Calculated properties

| crystal | space group | system | method | work function [eV] |
|---|---|---|---|---|
| rhombohedral Ga<sub>2</sub>Hf<sub>5</sub>N<sub>3</sub>(0001) surface | R-3m | Hf-terminated, with N and Hf beneath | r2SCAN | 4.7 |
| trigonal PtCuSn<sub>2</sub>(0001) surface | P-3m1 | Sn-terminated, with Pt beneath | r2SCAN | 4.0 |
| WNiP2 | P63/mmc | (10-14) surface, ending in P over P and W2Ni2 | r2SCAN | 5.0 |
| tetragonal La<sub>2</sub>AlSb<sub>4</sub>(100) surface | P-4m2 | terminated by half a plane of LaSb<sub>2</sub>, with LaAlSb<sub>2</sub> beneath | r2SCAN+rVV10 | 4.2 |
| cubic Pd<sub>16</sub>S<sub>7</sub>(111) surface | I-43m | S-terminated, with Pd beneath | r2SCAN | 5.2 |
| tetragonal Pd<sub>5</sub>SnP(001) surface | P4/mmm | terminated by half a plane of P, with 2 Pd beneath | r2SCAN | 5.5 |
| tetragonal ZrVGe(103) surface | I4/mmm | Ge-terminated, with Zr beneath | r2SCAN | 4.3 |
| L21 ScPd<sub>2</sub>In(100) surface | - | terminated by half a plane of Pd, with ScIn beneath | r2SCAN | 4.3 |
| orthorhombic NbNiP<sub>2</sub>(100) surface | Pnma | P-terminated, with P and NbNi beneath | r2SCAN | 4.9 |
| hexagonal ScNi<sub>5</sub>(0001) surface | P6/mmm | ScNi<sub>2</sub>-terminated, with 3 Ni beneath | r2SCAN | 4.7 |
| tetragonal Zr<sub>2</sub>Au(001) surface | I4/mmm | Au-terminated, with Zr beneath | r2SCAN | 4.5 |
| SrCo2Sn8 | Cccm | (001) surface, ending in Sn over 2 Sn | r2SCAN | 4.3 |